1. amorphous In-Ga-Zn-O (In:Ga:Zn = 2:2:1), O atom (bonded to 1 In, 1 Ga and 2 Zn; 2.63 Å from the defect) at interstitial H (charge -1; as H on metal; nearest metals In at 1.9 Å, In at 2.0 Å, In at 2.2 Å, Zn at 2.9 Å and Ga at 3.2 Å): LAK on r2SCAN geometries (remark: such values missed their lab check; a learned potential made the glass; usually not the lowest form at this charge) ¹⁷O quadrupole coupling C_Q (eQV_zz/h) -2.78 MHz
2. amorphous In-Ga-Zn oxide (In:Ga:Zn = 1:1:2), O atom (bonded to 1 In, 1 Ga and 1 Zn; 3.10 Å from the defect) at an O vacancy (charge +2; the missing O was bonded to 2 In and 2 Zn; nearest metals In at 2.0 Å, Zn at 2.4 Å, In at 2.5 Å, Zn at 3.2 Å and Zn at 3.3 Å): DFT-r2SCAN (remark: such values missed their lab check; a learned potential made the glass; includes a lasting rearrangement of the glass) ¹⁷O quadrupole coupling C_Q (eQV_zz/h) 4.75 MHz, electric field gradient asymmetry parameter 0.08
3. reduced-density amorphous InGaZnO4 (ρ = 5.53 g cm⁻³), O atom (bonded to 2 In, 1 Ga and 1 Zn; 3.09 Å from the defect) at an O vacancy holding one H (charge -1; as H on metal; the missing O was bonded to 2 In and 1 Zn; nearest metals Zn at 1.7 Å, In at 1.7 Å, In at 2.3 Å, Zn at 3.2 Å and In at 3.3 Å): DFT-r2SCAN (remark: such values missed their lab check; a learned potential made the glass; metals trap two of the electrons, and in HSE06 such forms are almost never as stable as charge +1) ¹⁷O quadrupole coupling C_Q (eQV_zz/h) -3.36 MHz, electric field gradient asymmetry parameter 0.52
4. amorphous In-Ga-Zn oxide (In:Ga:Zn = 5:1:3), O atom (bonded to 2 In and 1 Ga; 2.62 Å from the defect) at an O vacancy (charge +2; the missing O was bonded to 3 In and 1 Ga; nearest metals In at 2.3 Å, In at 2.3 Å, Ga at 2.5 Å, In at 2.6 Å and In at 3.4 Å): LAK on r2SCAN geometries (remark: such values missed their lab check; a learned potential made the glass; the sign means little, as η is near 1) ¹⁷O quadrupole coupling C_Q (eQV_zz/h) -4.16 MHz
5. amorphous Ga2O3, O atom (bonded to 3 Ga; 3.56 Å from the defect) (the higher in coupling of 2 such) at an O vacancy holding two H (charge 0; as two H on metals; the missing O was bonded to 3 Ga; nearest metals Ga at 1.8 Å, Ga at 1.8 Å, Ga at 2.5 Å, Ga at 3.1 Å and Ga at 3.5 Å): HSE06 on r2SCAN geometries (remark: such values missed their lab check; a learned potential made the glass) ¹⁷O quadrupole coupling C_Q (eQV_zz/h) 6.14 MHz
6. amorphous oxide of In and Ga in the atomic ratio 1:1, O atom (bonded to 1 In and 3 Ga at 1.88 to 2.27 Å), defect-free, melt-quenched sample 2: DFT-r2SCAN (remark: such values missed their lab check; a learned potential made the glass) ¹⁷O quadrupole coupling C_Q (eQV_zz/h) -2.81 MHz, electric field gradient asymmetry parameter 0.25
7. amorphous In-Ga-Zn-O (In:Ga:Zn = 1:3:6), O atom (of a hydroxyl; neighbours Ga at 1.93 Å (which has 5 O), Zn at 1.93 Å (4 O); H at 0.966 Å; 0.97 Å from the defect) at interstitial H (charge -1; as a hydroxyl; nearest metals Zn at 2.4 Å, Ga at 2.4 Å, Zn at 2.6 Å, Ga at 2.9 Å and Zn at 3.2 Å): DFT-r2SCAN (remark: such values missed their lab check; a learned potential made the glass; it may ionize in a larger cell; metals trap two of the electrons, and in HSE06 such forms are almost never as stable as charge +1; the sign means little, as η is near 1) ¹⁷O quadrupole coupling C_Q (eQV_zz/h) 7.43 MHz, electric field gradient asymmetry parameter 0.84
8. amorphous In-Ga-Zn-O (In:Ga:Zn = 3:1:1), O atom (of a hydroxyl; neighbours Ga at 2.03 Å (which has 6 O), In at 2.18 Å (4 O), In at 2.22 Å (6 O); H at 0.971 Å; 0.97 Å from the defect) at interstitial H (charge -1; as a hydroxyl; nearest metals Ga at 2.3 Å, In at 2.5 Å, In at 2.5 Å, In at 2.8 Å and Ga at 2.9 Å): HSE06 on r2SCAN geometries (remark: such values missed their lab check; a learned potential made the glass; it may ionize in a larger cell; metals trap two of the electrons, and in HSE06 such forms are almost never as stable as charge +1; includes a lasting rearrangement of the glass) ¹⁷O quadrupole coupling C_Q (eQV_zz/h) -5.69 MHz, electric field gradient asymmetry parameter 0.34
9. amorphous In-Ga-Zn oxide (In:Ga:Zn = 10:1:1), O atom (bonded to 3 In; 2.81 Å from the defect) at an O vacancy holding one H (charge +1; as H on metal; the missing O was bonded to 3 In; nearest metals In at 2.0 Å, In at 2.3 Å, In at 2.4 Å, In at 3.1 Å and In at 3.6 Å): DFT-r2SCAN (remark: such values missed their lab check; a learned potential made the glass) ¹⁷O quadrupole coupling C_Q (eQV_zz/h) 4.23 MHz, electric field gradient asymmetry parameter 0.44
10. amorphous In-Ga oxide (In:Ga = 3:1), O atom (bonded to 3 In and 1 Ga at 1.98 to 2.26 Å), defect-free, quenched sample 4: LAK on r2SCAN geometries (remark: such values missed their lab check; a learned potential made the glass) ¹⁷O quadrupole coupling C_Q (eQV_zz/h) 2.02 MHz
11. amorphous In-Ga-Zn-O (In:Ga:Zn = 1:3:2), O atom (bonded to 2 Ga and 2 Zn at 1.89 to 2.19 Å), defect-free, melt-quenched sample 2: HSE06 on r2SCAN geometries (remark: such values missed their lab check; a learned potential made the glass; the sign means little, as η is near 1) ¹⁷O quadrupole coupling C_Q (eQV_zz/h) 2.98 MHz
12. amorphous In-Ga-Zn-O (In:Ga:Zn = 4:2:3), O atom (bonded to 1 In, 1 Ga and 1 Zn; 3.19 Å from the defect) at an O vacancy holding one H (charge -1; as H on metal; the missing O was bonded to 3 In; nearest metals In at 1.7 Å, In at 2.1 Å, In at 2.3 Å, Ga at 3.0 Å and Zn at 3.1 Å): LAK on r2SCAN geometries (remark: such values missed their lab check; a learned potential made the glass; it may ionize in a larger cell; metals trap two of the electrons, and in HSE06 such forms are almost never as stable as charge +1; the sign means little, as η is near 1) ¹⁷O quadrupole coupling C_Q (eQV_zz/h) 4.39 MHz